| formula | space group | case | method | remark | result |
|---|---|---|---|---|---|
| surface reaction Mo((CH₃)₃CN)2(N(CH₃)₂)2* -> Mo((CH₃)₃CN)2(N(CH₃)₂)* + N(CH₃)₂* on CO/Mo(321) at 5.4 CO per nm² | - | supercell area of 1.67 nm² | harmonic transition-state theory on rev-vdW-DF2 | this method missed its lab check on clean surfaces' barriers; the barrier may be far too high, as the path may not begin at the reactant's lowest pose; may be too fast, as any rise to the separated fragments isn't counted | log10 of the forward rate coefficient in s⁻¹ at 200 °C 6.0; log10 of the forward rate coefficient in s⁻¹ at 300 °C 7.0; log10 of the forward rate coefficient in s⁻¹ at 400 °C 7.6; decadic logarithm of the reactive sticking coefficient at 300 °C in the absence of blocking by the layer 0.0 |
| O adlayer on the Ir(100) surface | - | supercell area of 1.19 nm² | rev-vdW-DF2 | - | E_f per adsorbate at 0.8 nm⁻² (average, referenced to O₂(g)) -2.12 eV; E_f per adsorbate at 2.5 nm⁻² (average, referenced to O₂(g)) -2.15 eV; E_f per adsorbate at 5.0 nm⁻² (average, referenced to O₂(g)) -2.16 eV; E_f per adsorbate at 7.6 nm⁻² (average, referenced to O₂(g)) -2.07 eV; E_f per adsorbate at 10.1 nm⁻² (average, referenced to O₂(g)) -1.88 eV; E_f per adsorbate at 13.4 nm⁻² (average, referenced to O₂(g)) -1.74 eV |
| Si(110), with one H on each top Si atom, after replacing 0.8 H per nm² by I | - | reaction H(surface) + HI(g) → I(surface) + H2(g), 1.25 nm² cell | RPBE//r²SCAN+rVV10 | r2SCAN+rVV10 missed its lab check on metals | average reaction energy from zero to this coverage -0.51 eV |
| one-layer CuGaP₂S₆ sheet adopting the CuInP₂S₆ structure | - | relaxed from a polar start, dipole up | r2SCAN | not checked against measurements; another form is lower than the polar one | a 5.999 Å; separation of the two outermost atomic planes 3.26 Å; P_2D (out of plane, positive upward) 4.27 pC/m; step in the planar-averaged electrostatic potential, upper vacuum minus lower 0.482 V |
| gallium nitride (GaN) | - | Fe-As pair (Fe_{Ga}–As_{N}), charge 0, spin 5/2, about C3v symmetry, nucleus: Ga with 4 N at 1.94 to 1.96 Å, 3.22 Å from the atom with the most spin, mean of 6 alike | PBEsol on HSE06 geometries | the isotropic part lacks core polarization | Fermi contact term for ⁶⁹Ga 11.9 MHz; b(⁶⁹Ga) (axial hf term, A∥ = a + 2b) 1.14 MHz |
| adsorbed SiH₃ on Si-terminated Mo₃Si(110) carrying 14.8 pre-adsorbed F per nm² | - | supercell area of 1.35 nm² | rev-vdW-DF2 | this method missed its lab check on clean surfaces; the surface itself rearranges; the layer rearranges into a lower form than its reference; the layer has a lower arrangement that the search missed; may include a further rebuilding of the surface | formation energy with SiH₄(g) and H₂(g) as reference states -0.13 eV; coverage-induced change in adsorption energy from the clean surface (positive if weaker) 1.05 eV |
| w-ZnS:Cd with Cd at 50% of cation sites | - | fully relaxed, one Zn₂₄Cd₂₄S₄₈ SQS, lowest unconstrained polarization switching pathway found for 48 f.u. | PBEsol | not checked against measurements | polarization reversal barrier 70.6 meV per formula unit |
| N_O defect near the interface between amorphous SiO₂ and the amorphous InGaZnO₄ beneath it | - | distance to interface 1 = 5.5 Å, in a-SiO₂, Si coordination number 2 | TASK | one site in one model; one charge is only metastable; includes a wider rearrangement of the stack; not converged with the cell's size; an unsure charge correction; the same calculation in HSE06 missed its lab check | (+5/+4) charge transition level above the a-InGaZnO₄ VBM -0.29 eV; (+5/+3) charge transition level above the a-InGaZnO₄ VBM -0.53 eV; (+4/+3) charge transition level above the a-InGaZnO₄ VBM -0.77 eV |
| wurtzite ZnO with Na on 8.33% of the cation sites and compensating vacancies on 4.17% of the O sites | - | stress-free, one quasi-random Zn44Na4O46 cell, uniform polarization reversal through the layered hexagonal structure | HSE06 on r²SCAN+rVV10 geometries | not checked against measurements | polarization reversal barrier 104.7 meV per formula unit |
| β-Si₃N₄ (0001) with surface densities of 6.0 nm⁻² for NH₂ and 6.0 nm⁻² for NH | - | N atom (in a molecule with no bond to the surface; bonded to 2 C and Zr; accepting an H bond from N; one of 3 alike) of intact adsorbed ZrCp(NMe2)3, coverage 0.67 × 10¹⁴ cm⁻² | r²SCAN ΔSCF on r²SCAN+rVV10 geometries | not checked against measurements | shift in N 1s binding energy from N bonded to 2 C and Zr in gas-phase ZrCp(NMe2)3 (mean over 3 atoms) -0.55 eV; initial-state part of the N 1s shift (relative to N bonded to 2 C and Zr in gaseous ZrCp(NMe2)3, a mean over 3 such atoms) 0.26 eV; final-state (screening) part of the N 1s shift (relative to N bonded to 2 C and Zr in gaseous ZrCp(NMe2)3, a mean over 3 such atoms) -0.81 eV |
| VSi2 | P6222 | O trapped at a vacancy of Si, O next to 1 Si and 2 V | r2SCAN | rough, from a coarse k-mesh | Ω_rel 1.8 Å^3 |
| diffusion of the pair of substitutional Cl and a vacancy on Si sites along the Σ5 (310)[001] symmetric tilt grain boundary in fluorite NiSi2 | - | - | PBEsol | not checked against measurements | defect formation energy at the boundary minus that of the same defect in bulk NiSi₂ -0.68 eV |